First-principles data

We ran r2SCAN+rVV10 on a free-standing ZrO2 slab (parent phase: monoclinic P21/c, orientation: (001), cation layers: 6) (bare 2×1 supercell of 54 Å² with 1 Ca substituting for Zr and 1 O vacancy, dopants in cation layer 2 from the surface) (remark: this method missed its lab check; includes a move of the O vacancy to the surface; the doped film is only metastable with the dopants in the middle) and found that its E_seg(Ca) vs. slab center, negative means segregation is favored is -0.685 eV per Ca.